Crystal & Symmetry & Case & Method & Work function [eV] & experimental value \\
\hline
Ir2ZnTe & P4/nmm, #129 & (001) face & r²SCAN & 4.04 & - \\
double hexagonal close-packed La & - & (10-12) face & r²SCAN & 2.89 & La (α, hexagonal, P63/mmc): work function = 3.5 eV \\
Pt3Te7 & P-3, #147 & (0001) face & r²SCAN+rVV10 & 4.97 & - \\
Zr2SiAs & P6_3/mmc, #194 & (10-10) face & r²SCAN & 4.09 & - \\
Li3Ti3Ta5Co8Si8 & Amm2 & (100) surface, no spin & r²SCAN & 3.98 & - \\
Y5Si4 & Pnma & (100) surface & LDA & 3.49 & - \\
Zr2SiAsSe2 & P-4m2, #115 & (001) face & r²SCAN & 4.67 & - \\
TaNb6PdSe & P4/nmm, #129 & (001) face & rev-vdW-DF2 & 4.07 & - \\
Ta5Ga2Sn & Fmmm & (110) surface & r²SCAN & 3.73 & - \\
CoAg6Al2 & I4/mmm & (107) surface & r²SCAN & 4.45 & - \\
ScO & Fm-3m & (100) surface & r²SCAN & 2.15 & - \\
Ru2Ir2Si3P & P2_1/c, #14 & (30-1) face & r²SCAN & 4.87 & - \\
Hf3Ni2Si3 & Cmcm, #63 & (131) face, no spin & r²SCAN & 4.36 & - \\
Mg2Ir5AlB2 & P4/mbm, #127 & (110) face & r²SCAN & 4.35 & - \\
Ti2Cr2ZnSi7 & C2/c, #15 & (26-1) face & r²SCAN & 4.21 & - \\
TiPt8 & I4/mmm & (301) surface & r²SCAN & 5.41 & - \\